Simulation summary

Task: estimate the rev-vdW-DF2 result for Ru(cyclo-C(CHCH3)CHCHCHCHCH)(CH2CHCHCH2) adsorbed on the Ru(0001) surface.
Answer: shortest bond from adsorbate Ru to surface Ru 2.33 Å, shortest bond from adsorbate C to surface Ru 2.15 Å, longest Ru-C bond length within the adsorbate 2.23 Å and longest C-C bond length within the adsorbate 1.53 Å